Simulation summary

Task: estimate the DFT-r2SCAN result for an O atom (bonded to 2 Ga and 1 Zn; to 2 Ga and 2 Zn without the defect; 2.75 Å from the defect) at an O vacancy holding two H (charge +2; as one H on metal and a hydroxyl; the missing O was bonded to 1 In, 1 Ga and 2 Zn; nearest metals Zn at 1.9 Å, Zn at 2.0 Å, Ga at 2.2 Å, In at 2.4 Å and Ga at 3.5 Å) in amorphous In-Ga-Zn-O (In:Ga:Zn = 1:4:1) (remark: not checked against measurements; a learned potential made the glass; the structure isn't a minimum in HSE06; without the cell's charged background, about 0.2 eV higher per unit of positive charge; with the core hole its sign may differ).
Answer: ΔEB(O 1s, initial state) with respect to the pristine-film O average 0.23 eV and O 1s BE shift (initial state only, same atom, defective minus pristine) -0.19 eV

Q: What does DFT-r2SCAN give for an O atom (bonded to 2 Ga and 1 Zn; 2.77 Å from the defect) at an O vacancy holding one H (charge -1; as H on metal; the missing O was bonded to 3 Ga; nearest metals Ga at 1.5 Å, Ga at 1.5 Å, Ga at 1.8 Å, Ga at 3.3 Å and Ga at 3.5 Å) in amorphous Ga-Zn mixed oxide with a molar Ga-to-Zn ratio of 5:1 (remark: not checked against measurements; a learned potential made the glass; metals trap two of the electrons; without the cell's charged background, about 0.2 eV higher per unit of positive charge; with the core hole its sign may differ)?
A: The ΔEB(O 1s, initial state) with respect to the pristine-film O average is 0.03 eV and the O 1s BE shift (initial state only, same atom, defective minus pristine) is -0.17 eV.

Task: estimate the DFT-r2SCAN result for an O atom (bonded to 2 In and 2 Zn; 2.73 Å from the defect) at an O vacancy (charge +2; the missing O was bonded to 4 In; nearest metals In at 2.3 Å, In at 2.7 Å, In at 2.7 Å, In at 2.9 Å and In at 3.5 Å) in amorphous In-Zn mixed oxide with a molar In-to-Zn ratio of 5:1 (remark: not checked against measurements; a learned potential made the glass; includes a lasting rearrangement of the glass; without the cell's charged background, about 0.2 eV higher per unit of positive charge; with the core hole its sign may differ).
Answer: ΔEB(O 1s, initial state) with respect to the pristine-film O average 0.13 eV and O 1s BE shift (initial state only, same atom, defective minus pristine) 0.19 eV

Task: estimate the DFT-r2SCAN result for an O atom (neighbours Zn at 1.97 Å (which has 4 O), In at 2.07 Å (6 O), Zn at 2.08 Å (4 O), In at 2.31 Å (6 O)) in amorphous In-Zn oxide (In:Zn = 1:1) (defect-free, quenched sample 5) (remark: not checked against measurements; a learned potential made the glass).
Answer: ΔEB(O 1s, initial state) with respect to the pristine-film O average -0.09 eV

Task: estimate the DFT-r2SCAN result for an O atom (neighbours Ga at 1.90 Å (which has 4 O), Ga at 1.93 Å (3 O), Zn at 2.06 Å (4 O), Zn at 2.20 Å (4 O); 2.77 Å from the defect) at an O vacancy holding one H (charge +1; as H on metal; the missing O was bonded to 2 Ga and 1 Zn; nearest metals Ga at 1.8 Å, Ga at 2.7 Å, Zn at 3.0 Å, Zn at 3.5 Å and Ga at 3.6 Å) in amorphous Ga-Zn mixed oxide with a molar Ga-to-Zn ratio of 1:1 (remark: not checked against measurements; a learned potential made the glass; without the cell's charged background, about 0.2 eV higher per unit of positive charge; with the core hole its sign may differ).
Answer: ΔEB(O 1s, initial state) with respect to the pristine-film O average 1.03 eV and O 1s BE shift (initial state only, same atom, defective minus pristine) 0.66 eV

Task: estimate the DFT-r2SCAN result for an O atom (bonded to 3 In and 1 Zn; 3.17 Å from the defect) at an O vacancy with one H 4.4 Å away (charge -1; as H on metal; the missing O was bonded to 3 In; the metals nearest to the vacant site are In at 1.5 Å, In at 2.2 Å, Ga at 2.5 Å, In at 2.7 Å and In at 3.5 Å) in amorphous In-Ga-Zn-O (In:Ga:Zn = 3:1:2) (remark: not checked against measurements; a learned potential made the glass; it may ionize in a larger cell; metals trap two of the electrons, and in HSE06 such forms are almost never as stable as charge +1; includes a lasting rearrangement of the glass; without the cell's charged background, about 0.2 eV higher per unit of positive charge; with the core hole its sign may differ).
Answer: ΔEB(O 1s, initial state) with respect to the pristine-film O average 0.00 eV and O 1s BE shift (initial state only, same atom, defective minus pristine) 0.07 eV

Q: What does DFT-r2SCAN give for an O atom (of a hydroxyl; neighbours Zn at 2.07 Å (which has 4 O), In at 2.15 Å (5 O), In at 2.35 Å (6 O); H at 0.995 Å; 0.99 Å from the defect) at an O vacancy holding two H (charge +2; as one H on metal and a hydroxyl; the missing O was bonded to 2 In and 2 Zn; nearest metals Zn at 1.8 Å, In at 2.4 Å, In at 2.4 Å, Zn at 2.8 Å and Zn at 3.6 Å) in amorphous In-Zn oxide (In:Zn = 1:5) (remark: not checked against measurements; a learned potential made the glass; without the cell's charged background, about 0.2 eV higher per unit of positive charge; with the core hole its sign may differ)?
A: The ΔEB(O 1s, initial state) with respect to the pristine-film O average is 1.38 eV and the O 1s BE shift (initial state only, same atom, defective minus pristine) is 1.84 eV.

Task: estimate the DFT-r2SCAN result for an O atom (bonded to 1 Ga and 2 Zn; to 1 Ga and 3 Zn without the defect; 2.70 Å from the defect) at an O vacancy holding two H (charge 0; as two H on metals; the missing O was bonded to 2 Ga and 1 Zn; nearest metals Ga at 1.8 Å, Zn at 2.0 Å, Ga at 2.8 Å, Zn at 3.2 Å and Zn at 3.3 Å) in amorphous Ga-Zn mixed oxide with a molar Ga-to-Zn ratio of 1:5 (remark: not checked against measurements; a learned potential made the glass; includes a lasting rearrangement of the glass; with the core hole its sign may differ).
Answer: ΔEB(O 1s, initial state) with respect to the pristine-film O average 0.12 eV and O 1s BE shift (initial state only, same atom, defective minus pristine) -0.28 eV

Task: estimate the DFT-r2SCAN result for an O atom (bonded to 2 Ga and 1 Zn; 2.86 Å from the defect) at an O vacancy with one H 3.4 Å away (charge +1; as H on metal; the missing O was bonded to 2 Ga and 1 Zn; the metals nearest to the vacant site are Ga at 1.7 Å, Ga at 2.0 Å, Zn at 2.1 Å, Ga at 3.3 Å and Zn at 3.4 Å) in amorphous Ga-Zn mixed oxide with a molar Ga-to-Zn ratio of 2:1 (remark: not checked against measurements; a learned potential made the glass; without the cell's charged background, about 0.2 eV higher per unit of positive charge; with the core hole its sign may differ).
Answer: ΔEB(O 1s, initial state) with respect to the pristine-film O average 0.04 eV and O 1s BE shift (initial state only, same atom, defective minus pristine) -0.07 eV

Task: estimate the DFT-r2SCAN result for an O atom (bonded to 2 In and 2 Zn; 3.48 Å from the defect) at an O vacancy holding one H (charge +1; as H on metal; the missing O was bonded to 2 In and 2 Zn; nearest metals Zn at 2.0 Å, In at 2.1 Å, Zn at 2.1 Å, In at 2.5 Å and Zn at 2.9 Å) in amorphous In-Zn mixed oxide with a molar In-to-Zn ratio of 1:2 (remark: not checked against measurements; a learned potential made the glass; without the cell's charged background, about 0.2 eV higher per unit of positive charge; with the core hole its sign may differ).
Answer: ΔEB(O 1s, initial state) with respect to the pristine-film O average 0.25 eV and O 1s BE shift (initial state only, same atom, defective minus pristine) -0.18 eV

Q: What does DFT-r2SCAN give for an O atom (bonded to 3 In and 1 Ga; 3.56 Å from the defect) at an O vacancy (charge 0; the missing O was bonded to 4 In; nearest metals In at 1.8 Å, In at 2.1 Å, In at 2.4 Å, In at 2.6 Å and In at 3.8 Å) in amorphous In-Ga-Zn-O (In:Ga:Zn = 3:1:1) (remark: not checked against measurements; a learned potential made the glass; with the core hole its sign may differ)?
A: The ΔEB(O 1s, initial state) with respect to the pristine-film O average is 0.26 eV and the O 1s BE shift (initial state only, same atom, defective minus pristine) is 0.01 eV.

Q: What does DFT-r2SCAN give for an O atom (bonded to 2 In and 1 Ga; 3.17 Å from the defect) at an O vacancy holding one H (charge -1; as H on metal; the missing O was bonded to 2 In and 2 Ga; nearest metals Ga at 2.3 Å, In at 2.3 Å, Ga at 2.5 Å, In at 2.7 Å and Ga at 2.8 Å) in amorphous In-Ga mixed oxide with a molar In-to-Ga ratio of 1:1 (remark: not checked against measurements; a learned potential made the glass; it may ionize in a larger cell; metals trap two of the electrons, and in HSE06 such forms are almost never as stable as charge +1; without the cell's charged background, about 0.2 eV higher per unit of positive charge; with the core hole its sign may differ)?
A: The ΔEB(O 1s, initial state) with respect to the pristine-film O average is -1.07 eV and the O 1s BE shift (initial state only, same atom, defective minus pristine) is -0.22 eV.